CuZr (Pm-3m), +3% biaxial strain in the (111) plane, other dimensions held; PET-OMat-S (machine-learned potential) (remark: without LO-TO splitting); highest Γ-point phonon frequency 148 1/cm
BaSnO2 (R3m); DFT (PBE); hole eff. mass (directional harmonic avg.) 1.122 m_e
Li3Ag2F5 (Immm); PBEsol+D3(BJ); hole eff. mass (directional harmonic avg.) 2.268 m_e
In2GaSb2P (Cm); revPBE+D3(BJ) (remark: doubtful: the pseudopotential, basis or grid may have caused an error; without LO-TO splitting); highest Γ-point phonon frequency 344 1/cm